Simulation summary

Compound & System & Theory & Remark & Result \\
\hline
TiN(111) slab capped by a complete O plane in place of the next N plane, with one O–H bond per three capping O atoms & surface O atom (bonded to 3 Ti; 0.1 Å below the adsorbate-free surface's top heavy atom) beside reacted atomic H (turned into H2 (with H from the slab, with no bond to the surface)), θ = 1.08 nm⁻² & r2SCAN+rVV10 & an idealized termination; other products may be lower & d$_{min}$(O–Ti) 1.96 Å; longest O-Ti bond distance 1.97 Å \\
bare anatase TiO2(101) & surface O atom (bonded to 3 Ti, and to Hf of the adsorbate; 1.2 Å below the adsorbate-free surface's top heavy atom; one of 2 alike) beside the adsorbed product of the step HfCl3* → HfCl2* + Cl* (earlier: HfCl4 dissociates at its bond to Cl), coverage 0.86 per nm² & r2SCAN+rVV10 & the product may have lower forms & d$_{min}$(O–Ti) 2.02 Å; longest O-Ti bond distance 2.19 Å; d(O–Hf_ads) 2.24 Å \\